Calculated properties

GGA-PBEsol run on Ga3AlPSb3(11-20) surface [P3m1], film 10.5 angstroms in thickness finished: electron affinity (EA) = 4.00 eV
GGA-PBEsol run on ordered Sc0.6Ga0.4N(010) surface [Immm], film 6.7 angstroms in thickness finished: electron affinity (EA) = 3.33 eV
MS1 run on MgMoN2 [P63/mmc], (11-20) surface, 4.3 Å film finished: electron affinity (EA) = 3.74 eV
TPSS run on SnFBr [P21/m], atomically thin sheet, number of layers: 1 finished: electron affinity (EA) = 2.75 eV
r2SCAN meta-GGA run on titanium tin selenide TiSnSe4 [P2/c], atomically thin sheet, 2L finished: electron affinity (EA) = 5.53 eV
GGA-PBEsol run on Ag2O3 [Fdd2], (110) surface, 12.1 Å film finished: electron affinity (EA) = 6.14 eV
HSE06 hybrid DFT run on barium copper hafnium selenide BaCu2HfSe4 [I222], (001) surface, film 12.7 angstroms in thickness finished: electron affinity (EA) = 3.10 eV
r2SCAN meta-GGA run on copper iridium sulfide CuIrS2 [P2/m], (100) surface, film 11.8 angstroms in thickness finished: electron affinity (EA) = 3.57 eV
GGA-PBEsol run on SrGe2I6, neutral antisite Ge on the I sublattice (Ge_I) (next to 1 Ge and 2 Sr) in a sheet, simulation box of 27 atoms finished: electron affinity (EA) = 4.72 eV
PBEsol+D3 run on BaBF5(100) surface [Pmn21], film 7.4 angstroms in thickness finished: electron affinity (EA) = 0.93 eV
HSEsol run on Cs2GeI4(100) surface [I4/mmm], film 11.6 angstroms in thickness finished: electron affinity (EA) = 3.55 eV
HSE03 run on TiRhAs, (110) film, about 8 Å thick (on the ordered crystal's own axes), with Sb for the outermost As finished: electron affinity (EA) = 4.07 eV
r2SCAN meta-GGA run on calcium lead telluride CaPb2Te3, (010) slab, approximately 10 Å thick finished: electron affinity (EA) = 3.35 eV
HSE06+D3 run on ZrSnSe4 [P2/c], sheet, 2 layers finished: electron affinity (EA) = 5.43 eV
HSE06 hybrid DFT run on CdGaNO [Pca21], (100) surface, 11.6 Å film finished: electron affinity (EA) = 4.16 eV
r2SCAN+D3(BJ)-ATM+SOC run on ordered InSe0.5S0.5 [P63mc], atomically thin sheet, 2L finished: electron affinity (EA) = 4.37 eV